Simulation summary

## a single O adatom on Pt(111)
RPBE results
remark: the same calculation in r2SCAN+rVV10 missed its lab check on barriers
minimum activation energy for surface diffusion by hopping: 0.575 eV

## α-cristobalite SiO2(101) with 4.9 single silanols per nm², band of the Mo-C stretch of C bonded to Mo and O (mixed with the skeletal bend at C bonded to Mo and O; the higher in wavenumber of 2 such; one mode per cell) at the reacting site after the step Mo(CO)6 → Mo(CO)5* + CO, 1.6 nm² cell
rev-vdW-DF2 results
remark: such values missed their lab check in r2SCAN+rVV10; the product may have lower forms
harmonic normal-mode frequency: 476 cm⁻¹

## pair of Pt(111) electrodes separated by amorphous SiO2, Pt atom (bonded to 9 Pt at 2.69 to 2.83 Å; in the electrode's outer plane) in a stack
r2SCAN ΔSCF results
remark: atoms' shifts narrowly missed their lab check; one small model of the interface; the stack has a lower, rebuilt form
ΔEB(Pt 4f) relative to the mean line inside the electrode: -0.41 eV

## amorphous ternary oxide containing indium and zinc in a mole ratio of 1 to 1, H atom (of a hydroxyl; nearest O at 0.970 and 2.08 Å; its O has Zn at 2.06 Å (which has 4 O), In at 2.30 Å (6 O), In at 2.37 Å (6 O)) at interstitial H (charge -1; as a hydroxyl; nearest metals Zn at 2.7 Å, In at 2.7 Å, In at 2.8 Å, Zn at 2.8 Å and In at 3.0 Å)
r2SCAN results
remark: such values missed their lab check, which had only other elements; a learned potential made the glass; it may ionize in a larger cell; metals trap two of the electrons, and in HSE06 such forms are almost never as stable as charge +1; includes a lasting rearrangement of the glass
electric quadrupole coupling constant C_Q of the ²H nucleus: 0.283 MHz
η (EFG): 0.02

## bare TaC(100) surface, etch step HCl(g) → Cl (on 1 Ta) + H (on 1 C) (HCl breaking its H-Cl bond), A = 1.29 nm² per surface cell
r2SCAN+rVV10 results
remark: not checked against measurements; no saddle was found
reaction barrier with respect to the path's starting point: 0.00 eV

## atomic F on the Al(111) surface, 2.0 F atoms/nm², most stable site
rev-vdW-DF2 results
remark: has an imaginary mode, so a lower structure may lie near
vertical offset of F above the highest atoms of the clean substrate: 2.37 Å
distance from the fluorine atom to its nearest aluminum neighbor: 1.70 Å
Bader effective charge of F: -0.87 e

## amorphous mixed oxide of indium, gallium and zinc in the atomic proportions 5:1:3, Zn atom (bonded to 4 O at 1.92 to 2.18 Å), pristine, quenched model 2
r2SCAN results
remark: such values missed their lab check; a learned potential made the glass
⁶⁷Zn quadrupolar coupling constant C_Q: 33.3 MHz
η (EFG): 0.26

## zinc-blende InAs in F-43m, As-site Si, q = -1, n_def = 1 × 10²⁰ cm⁻³, no scattering by free carriers
r2SCAN + T-matrix and Boltzmann transport results
remark: this method missed its lab check on dopants that give free carriers; the defect's scattering is probably a little low; the host's gap nearly or wholly closes in this functional
⟨τph-def⁻¹⟩ at 0.5 THz (IFC perturbation only): 0.0050 ns⁻¹
⟨τph-def⁻¹⟩ at 1 THz (IFC perturbation only): 0.26 ns⁻¹
⟨τph-def⁻¹⟩ at 1.5 THz (IFC perturbation only): 12 ns⁻¹
⟨τph-def⁻¹⟩ at 2 THz (IFC perturbation only): 4.9 ns⁻¹

## upward diffusion of subsurface hydrogen at the Co/Si-terminated (110) facet of CoSi2, 1.2 H atoms/nm², from the most stable subsurface site within 2.15 Å of the surface to the most stable surface site
rev-vdW-DF2 results
remark: not checked against measurements
Ea (overall, without ZPE): 0.06 eV
shift in activation energy due to zero-point vibrations: -0.06 eV
pre-exp. factor (300 °C): 9e+12 s⁻¹

## splitting of surface-bound Sc(CH3C(CH2)CH3)I2 into ScI2 and CH3C(CH2)CH3 adsorbates on the aluminum/scandium-terminated (111) face of Al3Sc
harmonic transition-state theory on rev-vdW-DF2 results
remark: this method missed its lab check on barriers
log10 k_fwd (s⁻¹) at 200 °C: 4.5
log10 k_fwd (s⁻¹) at 300 °C: 5.7
log10 k_fwd (s⁻¹) at 400 °C: 6.5
log₁₀(k_−1/s⁻¹), reverse step, per site with θ = 1 for each reacting adsorbate, T = 300 °C: 9.0

## gas-phase dissociative electron attachment e⁻ + W(vinyl)F5 → WF5 + C2H3⁻
PBE0-D3(BJ)//ωB97X-D3(BJ) results
remark: not checked against measurements
Eth (thermochemical, 0 K): 1.86 eV

## slab model of the orthorhombic Pca21 ZrO2 (111) surface (free-standing, 5 cation layers), polarization along c, HF adsorbed on both sides, 1 per side per 46 Å² surface cell
r2SCAN+rVV10 results
remark: not checked against measurements
E(parent bulk) − E(monoclinic P21/c bulk): 34.8 meV per cation

## free pair of neutral vanadium and manganese atoms, spin treatment: unrestricted, state: lowest found
scalar-relativistic r2SCAN results
⟨S²⟩(R = 0.2 Å): 6.01
⟨S²⟩(R = 0.25 Å): 0.00
⟨S²⟩(R = 0.3 Å): 0.00
⟨S²⟩(R = 0.35 Å): 0.00
⟨S²⟩(R = 0.4 Å): 2.02
⟨S²⟩(R = 0.45 Å): 2.03

## B4 ZnO, O-site S, charge 0, atom: O with 4 Zn at 1.98 Å, 5.2 Å from the defect
r2SCAN results
ground-state partial charge on oxygen from Bader analysis: -1.28 e
change in O Bader charge relative to the perfect crystal: -0.01 e

## shorted FeCAP made of (111)-oriented Pca21 Hf0.5Zr0.5O2 and Ru(0001) electrodes, 6 cation planes thick, ordered alloy, hcp Ru strained to fit the film, abrupt single-domain model, polarization counted from cubic fluorite, with W in place of all the outermost cations and 1 O added for each outermost cation at its top interface, polarized away from the top interface
TASK on r2SCAN+rVV10 geometries results
remark: the same calculation in HSE06 missed its lab check; the film became distorted at an interface
n-type Schottky barrier with polarisation pointing away from the interface: 2.20 eV
electron barrier Φe at the interface with positive bound polarization charge: 2.37 eV
p-type Schottky barrier with polarisation pointing away from the interface: 3.05 eV
p-type Schottky barrier with polarisation pointing towards the interface: 2.89 eV

## Pd single atom + V_S(top) in free-standing 1T-SnS2 monolayer
HSE06+rVV10 on r2SCAN+rVV10 geometries results
remark: not checked against measurements
ΔE‡ for passage through the sheet from the most stable site: 1.44 eV

## Si(100)-(2×1), with one H on each dimer atom, reaction Mo(cht)(CO)3 → Mo(cht)(CO)2* + CO (Mo(cht)(CO)3 = tricarbonyl(cycloheptatriene)molybdenum), 1.18 nm² cell, gas at 10 Pa
transition-state theory on optB88-vdW//r2SCAN+rVV10 results
remark: r2SCAN+rVV10 missed its lab check on sticking probabilities; with estimated vibrations
Arrhenius activation energy Ea with the adsorbed state as initial state, T = 250 °C: 1.48 eV
log10(k/s⁻¹) from the adsorbed state at 250 °C: -1.2
log10(k_−1/s⁻¹) for the reverse step at 250 °C: 8.0
log10 of the reactive sticking coefficient at 250 °C: -13.2

## dysprosium-doped wurtzite GaN (4.17% of cation sites), no applied stress, one SQS realization with cell contents Ga46Dy2N48
LDA results
remark: not checked against measurements
ε⊥(0) relative to c at fixed strain: 10.00
static dielectric constant along c at fixed strain: 11.09

## Ge(001)-(2×1), bare except at the reaction site, reaction H* + H* → H2(g) (recombinative desorption) at neighbouring atoms of two dimers in one row (Ge-H and Si-H), lateral cell area of 2.56 nm²
rev-vdW-DF2//r2SCAN+rVV10 results
remark: not checked against measurements
E_rxn to fully separated products: 1.01 eV
surface reaction energy excluding product desorption: 1.10 eV

## HCl* on W(110)
rev-vdW-DF2 results
remark: this method missed its lab check
adsorbate binding energy (negative = attractive): -0.34 eV

## gas-phase dissociation Si(nPr)Cl3⁺ → SiCl3⁺ + nPr
ωB97M-V//ωB97X-D3(BJ) results
remark: not checked against measurements
0 K dissociation energy: 1.66 eV

## pristine (-111) facet of monoclinic-phase HfO2, ordered monolayer of the phosphonic acid C11H25O4P (R-PO(OH)2 → RPO3H* + H*, R = 11-hydroxyundecyl, H* on a surface anion), coverage 4.58 molecules nm⁻², 2 per surface cell
r2SCAN+rVV10 on rev-vdW-DF2 geometries results
remark: not checked against measurements; a proton has passed between the heads, so the equation gives their average form
monolayer formation energy per molecule from the uncoated substrate and the vapor (negative values favorable): -3.90 eV

## orthorhombic CaNiGe2 in Cmcm, r²SCAN geometry, c < a < b setting
PBEsol + Boltzmann transport with a constant relaxation time results
remark: the same calculation in r2SCAN missed its lab check on Hall coefficients for a constant mean free path; a component's sign depends on the scattering that is assumed
weak-field ordinary Hall coefficient at 295 K with the magnetic field along the a axis: 2.67 ×10⁻¹⁰ m³/C
ordinary Hall coefficient R0 at 295 K in a weak field parallel to b (negative for electron-like carriers): 0.283 ×10⁻¹⁰ m³/C
low-field ordinary Hall coeff. (295 K, B ∥ c, n-type negative): 1.30 ×10⁻¹⁰ m³/C
295 K ordinary Hall coeff. (low field, avg. over directions, − for electrons, + for holes): 1.42 ×10⁻¹⁰ m³/C

## Si–N bond cleavage in Si(OH)3-NHBH2 (a cluster model of SiBN) by OH⁻ in aqueous solution, 3 additional explicit water molecules, 1 M etchant, associative mechanism
LC-ωPBE-D3(BJ)/SMD//B3LYP-D4 results
remark: this method missed its lab check
Gibbs free energy of the reactant complex relative to the separated reactants at 25 °C: -8.1 kJ mol⁻¹
Gibbs free energy of the first transition state (Si-O bond formation) relative to the separated reactants at 25 °C: 51.7 kJ mol⁻¹
ΔGIM relative to the sum of the isolated reactants (adduct intermediate, T = 25 °C): 22.0 kJ mol⁻¹
ΔG‡ of the second TS (Si–N scission with H transfer, 25 °C) measured from the separated reactants: 71.4 kJ mol⁻¹
G(product complex) − G(separated reactants) at 25 °C: -51.0 kJ mol⁻¹

## second intermediate in the aqueous cleavage of the Si-O bond of SiF3-OPO(OH)2 (a cluster model of phosphosilicate glass) by HF, 3 further explicit waters, etchant at 1 mol/L, associative path; at this point: adduct
ωB97M-V/SMD//B3LYP-D4 results
Si-O Wiberg bond order (bond to the leaving group): 0.47
central Si atomic charge (IAO): 1.99 e
IAO charge on the leaving O: -0.96 e

## the gas-phase reaction Al(OiPr)3 + H2S → Al(OiPr)2(SH) + iPrOH
r2SCAN-D4//PBE0-D3(BJ) results
remark: not checked against measurements; the saddle lies below the separated products; the reactants first form a complex; the barrier from the reactants' complex may be much higher
Δ‡H (one step, 298 K, from separated reactants): -38.9 kJ mol⁻¹

## fifth intermediate in the aqueous cleavage of the Si-N bond of Si(NH2)3-NHSi(CH3)3 (a cluster model of SiCN) by HF with H3O⁺, 3 further explicit waters, etchant at 1 mol/L, its parts already together, associative path; at this point: adduct
ωB97M-V/SMD//B3LYP-D4 results
Si-N Wiberg bond order (bond to the leaving group): 0.47
central Si atomic charge (IAO): 1.77 e
IAO charge on the leaving N: -0.92 e

## COOH on Rh(111) with 6.0 preadsorbed Cl atoms per nm², lateral cell area: 1.01 nm²
optB88-vdW//rev-vdW-DF2 results
remark: the same calculation in rev-vdW-DF2 missed its lab check on clean surfaces
reaction energy to form it from the gases H2O, CH4 and H2: 1.20 eV
E_ads − E_ads(clean surface), positive if weaker: 0.11 eV

## SiI3(ads) on Si-terminated MoSi2(112), tetragonal phase
optB88-vdW//rev-vdW-DF2 results
remark: the same calculation in rev-vdW-DF2 missed its lab check
reaction energy to form it from the gases HI, SiH4 and H2: -3.73 eV

## H-covered Si(001)-(2×1) whose reaction site has one As atom directly underneath, reaction H* + H* → H2(g) (recombinative desorption) at neighbouring atoms of two dimers in one row (Si-H and Si-H), lateral cell area of 2.36 nm²
transition-state theory on r2SCAN+rVV10 results
remark: this method missed its lab check on barriers
decadic logarithm of the kinetic constant for passing over the barrier, k in s⁻¹, at 400 °C: 1.8
decadic logarithm of the kinetic constant for passing over the barrier, k in s⁻¹, at 600 °C: 4.4
decadic logarithm of the kinetic constant for passing over the barrier, k in s⁻¹, at 800 °C: 6.1
decadic logarithm of the kinetic constant for passing over the barrier, k in s⁻¹, at 1000 °C: 7.3

## rutile TiO2, (001) film strained 25% of the way to the lattice of RuO2, space group P42/mnm, the ideal rutile cell's axes a ≤ b, single domain at 0 K and fixed strain
PBEsol results
remark: the same calculation in r2SCAN+rVV10 missed its lab check; functionals disagree over twofold along one direction; undoped rutile TiO2 comes out much too soft
avg. static dielectric constant κ: 483
static out-of-plane permittivity: 830
εs along a: 310
static relative permittivity along the b axis: 310
static permittivity εc: 830

## substitutional hydrogen on an oxygen site, H_O, in amorphous indium gallium zinc oxide (In:Ga:Zn = 1:3:2)
HSE06 (relaxed in HSE06) results
remark: a learned potential made the glass; not checked against measurements; the RPA puts such levels lower in energy; some of its traps are shallow in r2SCAN, and may ionise in a larger cell
std. dev. of the charge-state transition level ε(+1/-1) over sites: 0.33 eV
standard deviation of the (+1/-1) charge transition level over sites, after any downhill hop in each charge state: 0.28 eV